Computed values

CaHgNi4 [F-43m] | PET-OMat-S (machine-learned potential) (remark: without LO-TO splitting) | maximum zone-center phonon frequency (no LO-TO splitting): 275 cm-1
Sr2BiF2 [I4/mmm] | DFT (PBEsol) (remark: without LO-TO splitting) | maximum zone-center phonon frequency (no LO-TO splitting): 301 cm-1
LaAu4In [F-43m], cell parameters taken from LaCu4In | DFT (r2SCAN) (remark: without LO-TO splitting) | maximum zone-center phonon frequency (no LO-TO splitting): 319 cm-1
Zr5In3 [Cmmm] | DFT (PBEsol) (remark: without LO-TO splitting) | maximum zone-center phonon frequency (no LO-TO splitting): 200 cm-1
Ta4NiCo [I422], under uniaxial strain of +0.5% in the [001] direction | DFT (PBEsol) (remark: without LO-TO splitting) | maximum zone-center phonon frequency (no LO-TO splitting): 333 cm-1
Ag2ZnGeSeTe3 [Cm], cell parameters taken from Ag2CdGeSeTe3 | DFT (PBEsol) (remark: without LO-TO splitting) | maximum zone-center phonon frequency (no LO-TO splitting): 214 cm-1
HfRu2TiO8 [Cmm2] | DFT (PBEsol) (remark: without LO-TO splitting) | maximum zone-center phonon frequency (no LO-TO splitting): 735 cm-1
chalcopyrite AuInTe2 | MACE-MPA-0 (machine-learned potential) (remark: without LO-TO splitting) | maximum zone-center phonon frequency (no LO-TO splitting): 153 cm-1
Mo4S7Te [R3m] | DFT (PBEsol) (remark: without LO-TO splitting) | maximum zone-center phonon frequency (no LO-TO splitting): 441 cm-1
Ta3Te4 [P63/m] | hybrid DFT (HSE06) (remark: without LO-TO splitting) | maximum zone-center phonon frequency (no LO-TO splitting): 215 cm-1
lithium indium ditelluride [P-3m1], P = 6 GPa | hybrid DFT (HSE06) (remark: without LO-TO splitting) | maximum zone-center phonon frequency (no LO-TO splitting): 307 cm-1
In4Bi [P-3m1], [1-100] axis strained by +1.6%, remaining dimensions unchanged | DFT (r2SCAN) (remark: without LO-TO splitting) | maximum zone-center phonon frequency (no LO-TO splitting): 109 cm-1
Mn3Al [Fm-3m] | DFT (PBEsol) (remark: not the ground state; without LO-TO splitting) | maximum zone-center phonon frequency (no LO-TO splitting): 403 cm-1
PdNi2AgSn2 [Cmmm], (100) in-plane biaxial strain of +1.6% | DFT (r2SCAN) (remark: without LO-TO splitting) | maximum zone-center phonon frequency (no LO-TO splitting): 230 cm-1
RbAlSi [P-6m2] | WC (remark: without LO-TO splitting) | maximum zone-center phonon frequency (no LO-TO splitting): 436 cm-1
Cr2Mn [Cmcm], (010) in-plane biaxial strain of +1.6% | CHGNet 0.3.0 (machine-learned potential) (remark: without LO-TO splitting) | maximum zone-center phonon frequency (no LO-TO splitting): 200 cm-1
NiCoGa2 [P4/mmm] | PET-OMat-S (machine-learned potential) (remark: without LO-TO splitting) | maximum zone-center phonon frequency (no LO-TO splitting): 228 cm-1
InGa4P2As3 [R3m] | DFT (r2SCAN) (remark: without LO-TO splitting) | maximum zone-center phonon frequency (no LO-TO splitting): 374 cm-1
Cd3AsBr3 [Pm] | DFT (r2SCAN) (remark: without LO-TO splitting) | maximum zone-center phonon frequency (no LO-TO splitting): 247 cm-1
MgRuCuSn [F-43m] | hybrid DFT (HSE06) (remark: without LO-TO splitting) | maximum zone-center phonon frequency (no LO-TO splitting): 274 cm-1
cubic trihafnium tetranitride, under uniaxial strain of -1.5% in the [110] direction | DFT (r2SCAN) (remark: without LO-TO splitting) | maximum zone-center phonon frequency (no LO-TO splitting): 707 cm-1
RhSn2 [Fm-3m] | DFT (PBEsol) (remark: without LO-TO splitting) | maximum zone-center phonon frequency (no LO-TO splitting): 163 cm-1
V2PtGa [P4/mmm] | MACE-MPA-0 (machine-learned potential) (remark: without LO-TO splitting) | maximum zone-center phonon frequency (no LO-TO splitting): 203 cm-1
Rh2PdAl [I4/mmm] | PET-MAD-S 1.6 (machine-learned potential) (remark: without LO-TO splitting) | maximum zone-center phonon frequency (no LO-TO splitting): 260 cm-1